Simulation summary

When the PtRu(100) surface [Pmn2₁, orthorhombic] (film thickness 5.4 Å) is calculated with PET-OMat-S (machine-learned potential), the surface energy is 2.42 J/m².
When Fe-site Pb (6-fold site) in BiFe₂O₆Ti [R3, rhombohedral] (1 of 8 replaced) is calculated with DFT-PBEsol (remark: not the ground state), the largest local spin magnetic moment μ_spin is 3.589 Bohr magnetons.
We ran DFT-PBEsol on Si-site Ga in orthorhombic NiSi [Pnma, orthorhombic] (25% Ga doping, -0.5% biaxial strain in the (001) plane) and found that its lattice constant a is 5.113 Å, its cell length b is 3.299 Å, its cell parameter along the c axis is 5.701 Å, its average distance from the dopant site to its 8 nearest neighbors is 2.457 Å and its volume change per atom is 2.252 %.
We ran PBE0@PBE on the ordered Cd₀.₅Zn₀.₅Te(112̄0) surface [P3m1, trigonal] (film thickness 8.8 Å) and found that its calculated energy gap is 3.20 eV.
We ran HSE06@PBE on the (11-20) surface of CuPt-ordered GaAlAs2 [R3m] (8.1 Å film) and found that its valence band maximum below the vacuum level is 5.52 eV.
We ran DFT-PBE on the (10-10) surface of MgAl [R-3m] (6.1 Å film) and found that its vacuum work function is 3.86 eV.
We ran optB88-vdW on a nanosheet of Mo₂S₂Se₄W [Cm, monoclinic] (2-layer-thick film) and found that its calculated energy gap is 1.19 eV.
When the ordered Ge₀.₅Si₀.₅O₂(010) surface [P2₁/c, monoclinic] (film thickness 4.3 Å) is calculated with vdW-DF-cx, the calculated Eg (direct) is 3.229 eV.